Simulation summary

According to PBEsol ΔSCF on r2SCAN+rVV10 geometries, an In atom (bonded to 3 Cl) of gaseous indium trichloride (InCl3) (one molecule in free space) (remark: its lab check passed, but lacked some of these elements) has a binding-energy shift ΔE<sub>B</sub> of the In 3d5/2 peak from In with 3 C neighbours in trimethylindium vapour of 2.65 eV.
According to r2SCAN ΔSCF on r2SCAN+rVV10 geometries, a surface In atom (bonded to 3 As; 0.7 Å below the surface's top heavy atom; one of 3 alike) of bare In0.5Ga0.5As(110) (remark: its lab check passed, but had no case like this; the alloy is an ordered stand-in) has an In 3d5/2 BE shift from the substrate signal of 0.33 eV, an In 3d5/2 initial-state shift vs. the substrate line of 0.23 eV and a final-state (screening) contribution to the In 3d5/2 binding energy shift from the substrate line of 0.10 eV.
According to r2SCAN ΔSCF on r2SCAN+rVV10 geometries, a surface In atom (bonded to 5 O and F; 1.3 Å below the surface's top heavy atom; one of 3 alike) of fluorinated bixbyite In<sub>2</sub>O<sub>3</sub>(111) at a bridging F coverage of 3.4 nm⁻² (remark: its lab check passed, but had no case like this) has an In 3d5/2 BE shift from the substrate signal of 0.29 eV, an In 3d5/2 initial-state shift vs. the substrate line of 0.13 eV and a final-state (screening) contribution to the In 3d5/2 binding energy shift from the substrate line of 0.16 eV.
At the PBEsol ΔSCF on r2SCAN+rVV10 geometries level, an In atom (in CH3In; bonded to C, and to 3 Cu of the surface) of reacted InMe3 (split into CH3In (on Cu) and 2 × CH3 (on Cu)) on clean Cu(111) surface (adsorbate coverage of 1.14 per nm²) (remark: not checked against measurements; other products may be lower) shows a core-level In 3d5/2 binding-energy shift (relative to In bonded to 3 C in gaseous InMe3, after adding the adsorbate-free surface's work function) of -1.46 eV.